Computed values

a (110)-oriented L10 VRh surface (21.0 Å thick) was studied in PBEsol, where its electronic density of states near the Fermi level (within about 0.2 eV) equals 1.098 states/eV per atom.